Calculated properties

r²SCAN predicts that FeIr (space group P6̄m2, no. 187) has an E_form of -0.09 eV/atom.

r2SCAN+rVV10 gives La₂Yb₂Te₅ (space group Cmcm, no. 63) an E_form of -1.82 eV/atom.